First-principles data

* GaIn4RhY in P4/mmm: DFT (r2SCAN) mean Bader basin volume (Y) 16.5 Å³, mean Bader basin volume (Rh) 21.1 Å³, mean Bader basin volume (In) 23.0 Å³, mean Bader basin volume (Ga) 23.8 Å³
* In4ZnAg15 in P4/mmm: DFT (r2SCAN) mean Bader basin volume (Ag) 18.2 Å³, mean Bader basin volume (Zn) 14.0 Å³, mean Bader basin volume (In) 18.4 Å³